Q: What does DFT (r2SCAN) give for a Ga atom (bonded to 4 O; 3.97 Å from the defect) at an O vacancy (charge +2; the missing O was bonded to 3 In and 1 Ga; nearest metals Ga at 2.2 Å, In at 2.2 Å, In at 2.3 Å, In at 2.6 Å and Ga at 3.4 Å) in amorphous InGaZnO4 (remark: such values missed their lab check; a learned potential made the glass)?
A: The quadrupole coupling C_Q of ⁷¹Ga is 18.2 MHz and the field-gradient asymmetry η is 0.63.